Simulation summary

Formula; Space group; System; Method; Remark; Result
Co₅Si; P3̄m1; -; MACE-MPA-0 (machine-learned potential); without LO-TO splitting; highest phonon wavenumber at q = 0 (without LO–TO splitting) 305 cm⁻¹
Ca₂Ir₂Al; Immm; +1.5% uniaxial strain along [001], other dimensions held; MACE-MPA-0 (machine-learned potential); -; "strain energy 1.831 meV per atom; longitudinal stress in uniaxial tension (+) or compression (−) 1.838 GPa"
CdSnAs₂; Ama2; +0.75% biaxial strain in the (001) plane; hybrid DFT (HSE06); -; mean density of states in a window of roughly ±0.4 eV centred on EF 0.060 states/eV per atom
Ag₂SiSSe₂; Cmc2₁; -; DFT (r2SCAN); -; me* 0.19 m0
Ag₃CuS₂; I4₁/a; -; hybrid DFT (HSE06); -; me* 0.40 m0
KTlO; C2/m; -0.8% uniaxial strain along [100]; hybrid DFT (HSE06); -; calculated band gap 1.86 eV
Ba₂Sr₂SnS₅; P1; -; hybrid DFT (HSE06); -; calculated band gap 2.31 eV
Ni₃AuSn₂Sb; Cm; +2% biaxial strain in the (001) plane; DFT (PBEsol); -; average volume per atom 17.3 Å^3/atom
RuPd₂Pt₆; Immm; -; DFT (r2SCAN); -; average volume per atom 15.0 Å^3/atom
MgB₂S₄; I4/m; -; SevenNet-l3i5 (machine-learned potential); -; ΔEf -0.63 eV atom⁻¹
Na₂CuSnCl₆; R3; -; PET-OMat-S (machine-learned potential); -; compression modulus 30 GPa
C₁₀H₂I₂O₂S₂; P2₁/c; -; HSE12; -; me* 2.73 m0